First-principles data

Te(O1−xSx)2 (x = 0.0625) (P41212), substitutionally disordered alloy
functional: r²SCAN
mean Te–O NN distance: 2.01 Å
mean Te–S NN distance: 2.47 Å

InTaxNb1−xO4 (x = 0.35) (P2/c), substitutionally disordered alloy
functional: r²SCAN
mean Ta–O NN distance: 2.00 Å
mean Nb–O NN distance: 2.01 Å